{"compound": "Sr2Rh4CuSn3", "space_group": "P-4m2", "method": "r2SCAN", "remark": "metallic, and in good metals electrons carry most of the heat", "Pugh ratio (K/G)": 3.18, "longitudinal speed of sound [km/s]": 4.28, "shear wave velocity [km/s]": 2.01, "average speed of sound [km/s]": 2.27, "Debye temp. [K]": 244, "κph,min [W m⁻¹ K⁻¹]": 0.60}
{"compound": "ZnCrO(AsO₄)", "space_group": "#62", "method": "r²SCAN+U", "Pugh ratio (K/G)": 1.85, "longitudinal speed of sound [km/s]": 5.21, "shear wave velocity [km/s]": 2.92, "average speed of sound [km/s]": 3.25, "Debye temp. [K]": 424, "κph,min [W m⁻¹ K⁻¹]": 1.2}
{"compound": "Cu₃TiO₄", "space_group": "#14", "method": "r²SCAN+U", "Pugh ratio (K/G)": 3.57, "longitudinal speed of sound [km/s]": 6.04, "shear wave velocity [km/s]": 2.73, "average speed of sound [km/s]": 3.07, "Debye temp. [K]": 407, "κph,min [W m⁻¹ K⁻¹]": 1.3}
{"compound": "TiRuRhPt", "space_group": "Pmmm", "method": "r2SCAN", "remark": "metallic, and in good metals electrons carry most of the heat", "Pugh ratio (K/G)": 1.78, "longitudinal speed of sound [km/s]": 5.96, "shear wave velocity [km/s]": 3.38, "average speed of sound [km/s]": 3.76, "Debye temp. [K]": 462, "κph,min [W m⁻¹ K⁻¹]": 1.2}
{"compound": "KTcCl3", "space_group": "C2/c", "method": "r²SCAN+rVV10", "Pugh ratio (K/G)": 1.91, "longitudinal speed of sound [km/s]": 3.37, "shear wave velocity [km/s]": 1.87, "average speed of sound [km/s]": 2.08, "Debye temp. [K]": 213, "κph,min [W m⁻¹ K⁻¹]": 0.47}
{"compound": "yellow-phase RbSnI3", "space_group": "Pnma", "method": "r²SCAN+rVV10", "Pugh ratio (K/G)": 2.15, "longitudinal speed of sound [km/s]": 2.42, "shear wave velocity [km/s]": 1.29, "average speed of sound [km/s]": 1.45, "Debye temp. [K]": 125, "κph,min [W m⁻¹ K⁻¹]": 0.23}
{"compound": "NbPt₉Sn₂", "space_group": "#123", "method": "r2SCAN", "remark": "metallic, and in good metals electrons carry most of the heat", "Pugh ratio (K/G)": 3.39, "longitudinal speed of sound [km/s]": 4.23, "shear wave velocity [km/s]": 1.94, "average speed of sound [km/s]": 2.19, "Debye temp. [K]": 258, "κph,min [W m⁻¹ K⁻¹]": 0.71}
{"compound": "U₂Pd₂Sn", "space_group": "#127", "method": "r2SCAN", "remark": "metallic, and in good metals electrons carry most of the heat", "Pugh ratio (K/G)": 2.96, "longitudinal speed of sound [km/s]": 3.44, "shear wave velocity [km/s]": 1.66, "average speed of sound [km/s]": 1.87, "Debye temp. [K]": 196, "κph,min [W m⁻¹ K⁻¹]": 0.47}
{"compound": "Sc8SiTe3", "space_group": "Pm", "method": "r2SCAN", "remark": "metallic, and in good metals electrons carry most of the heat", "Pugh ratio (K/G)": 1.54, "longitudinal speed of sound [km/s]": 5.46, "shear wave velocity [km/s]": 3.22, "average speed of sound [km/s]": 3.57, "Debye temp. [K]": 373, "κph,min [W m⁻¹ K⁻¹]": 0.82}
{"compound": "Mo₂Zn₉Al₃", "space_group": "#164", "method": "r2SCAN", "remark": "metallic, and in good metals electrons carry most of the heat", "Pugh ratio (K/G)": 1.88, "longitudinal speed of sound [km/s]": 5.48, "shear wave velocity [km/s]": 3.06, "average speed of sound [km/s]": 3.40, "Debye temp. [K]": 404, "κph,min [W m⁻¹ K⁻¹]": 1.0}
{"compound": "YPdGa₂Al", "space_group": "#119", "method": "r2SCAN", "remark": "metallic, and in good metals electrons carry most of the heat", "Pugh ratio (K/G)": 2.17, "longitudinal speed of sound [km/s]": 5.07, "shear wave velocity [km/s]": 2.71, "average speed of sound [km/s]": 3.03, "Debye temp. [K]": 343, "κph,min [W m⁻¹ K⁻¹]": 0.85}
{"compound": "Sr₃Cu₄Zn₂", "space_group": "#12", "method": "r2SCAN", "remark": "metallic, and in good metals electrons carry most of the heat", "Pugh ratio (K/G)": 2.66, "longitudinal speed of sound [km/s]": 3.48, "shear wave velocity [km/s]": 1.74, "average speed of sound [km/s]": 1.96, "Debye temp. [K]": 207, "κph,min [W m⁻¹ K⁻¹]": 0.49}